{"formula": "Fe5Ge", "sg": "P-3m1", "xc": "revTPSS", "net magnetic moment [μB per atom]": 1.95}
{"formula": "Co4Ni5PtCu2", "sg": "I4/mmm", "xc": "HSE06", "net magnetic moment [μB per atom]": 1.02}
{"formula": "trigonal FeNaO₆Cl", "sg": "P312", "xc": "HSE06", "net magnetic moment [μB per atom]": 0.22}
{"formula": "tetragonal intermetallic Ag₂CuRu", "sg": "I-4m2", "xc": "WC", "net magnetic moment [μB per atom]": 0.40}